Calculated properties

Within PBEsol, the (010) surface plane of orthorhombic RbK2Cl3 (Immm, No. 71) (6.4 Å film) is found to have a valence band maximum below the vacuum level of 6.15 eV.
Within r²SCAN, neutral Co on the B site in orthorhombic Fe7CoB4 (Amm2, No. 38) (36-atom cell) is found to have an average nearest-neighbor outward relaxation at the defect site of 0.084 Å and a maximum atomic displacement in the host lattice of 0.115 Å.
monoclinic Ca2Mg10Al3Ga (C2, No. 5) was studied in r²SCAN (remark: doubtful: it relaxed to a cell whose proportions differ from the given one's by over 8%), where its formation energy from the elements equals -0.09 eV per atom.
A two-dimensional structure of orthorhombic Ge2SeTe (Pmc21, No. 26) (2 layers) was studied in LDA (remark: doubtful: the cells may differ in a second way, such as a distortion that only some of them made, so their differences needn't come from the stated change), where its computed Eg equals 0.54 eV.
The (100) surface plane of tetragonal HfTiSi (P4/nmm, No. 129) (11.2 Å film) was studied in r²SCAN, where its work function φ equals 3.95 eV.
Within r2SCAN+D3(BJ)-ATM, a neutral Br vacancy in cubic Fr4ClBr3 (Pm-3m, No. 221) (32-atom cell) is found to have a computed maximum gap around the Fermi energy of 3.790 eV and a computed HOMO-LUMO gap of 0.152 eV.
Within r2SCAN+D3(BJ)-ATM, a neutral Sc vacancy (next to 6 S) in hexagonal Sc4SbS3 (P63/mmc, No. 194) (48-atom cell) is found to have a DOS within ~0.4 eV of EF of 0.451 states/eV per atom.
tetragonal Ti4TaV3N4 (I4mm, No. 107) was studied in r²SCAN, where its DOS within ~0.4 eV of EF equals 0.488 states/eV per atom.
Nb3Mo5 (Im-3m) was studied in PBEsol, where its V/N equals 16.0 Å³ per atom.
Within HSE06, tetragonal La2IrPt3Si4 (P-4m2, No. 115) is found to have a DOS within ~0.4 eV of EF of 0.371 states/eV per atom.
Within PET-OMat-S (machine-learned potential), the (100) surface of Sc2Ni2Si (Immm) (5.8 Å film) is found to have a surface energy σ of 1.65 J m⁻².
A C atom occupying a B lattice site in hexagonal YNi4B (P6/mmm, No. 191) (25% C) was studied in r²SCAN, where its DOS within ~0.4 eV of EF equals 0.548 states/eV per atom.
Within MACE-MPA-0 (machine-learned potential), orthorhombic NiSnSb (Pmn21, No. 31) (remark: doubtful: it relaxed to a cell whose proportions differ from the given one's by over 8%) is found to have a V/N of 21.1 Å³ per atom.
Within vdW-DF3-opt2, monoclinic Sc4InSeS2 (P2/m, No. 10) is found to have a DOS within ~0.4 eV of EF of 0.518 states/eV per atom.
The (101) surface of Sr4Zn (I4/m) (3.7 Å film) was studied in r²SCAN, where its computed Eg equals 0.00 eV.
Neutral Te on the Se site (site 4 of 9) in trigonal HfPt4Se9Te (P3m1, No. 156) (45-atom cell, from the pure elements) was studied in r2SCAN+D3(BJ), where its ΔEf equals 0.16 eV.
The (001) surface plane of cubic Ir4InSe8 (F-43m, No. 216) (10.6 Å film) was studied in HSE06, where its computed Eg equals 0.00 eV.
The (001) surface plane of orthorhombic Nb6Mo5Mn (Immm, No. 71) (20.2 Å film) was studied in HSE06, where its work function φ equals 4.60 eV.
The (100) surface plane of tetragonal CaIrPtSi2 (P4/nmm, No. 129) (4.1 Å film) was studied in PBEsol, where its surface energy σ equals 1.60 J m⁻².
The (101) surface plane of tetragonal VSn2 (I4/mcm, No. 140) (8.3 Å film) was studied in r²SCAN, where its mean nearest-neighbor separation equals 2.614 Å, its distance between the top and bottom atomic planes of the slab equals 6.926 Å and its shortest interatomic contact equals 2.408 Å.
trigonal CoCuIn3 (P3m1, No. 156) was studied in r²SCAN, where its V/N equals 18.1 Å³ per atom.
Within r²SCAN, TiNb5Rh4Cu4Al2 (Fmm2) is found to have a V/N of 15.0 Å³ per atom.
Within r2SCAN+SOC, tetragonal Rb2KPdF6 (I4/m, No. 87) is found to have a DOS within ~0.4 eV of EF of 0.286 states/eV per atom.
The (11-20) surface plane of rhombohedral magnesium cyanamide (R-3m, No. 166) (8.2 Å film) was studied in SCAN, where its computed lowest direct band-gap energy E_dir equals 3.912 eV.